First-principles data

DFT (r2SCAN) predicts that the α-ThSi2 (107) surface has a γ_surf of 0.94 J m⁻². r²SCAN+U+rVV10 predicts that orthorhombic VOF2 in Cmcm, #63 has an E_form of -2.77 eV per atom.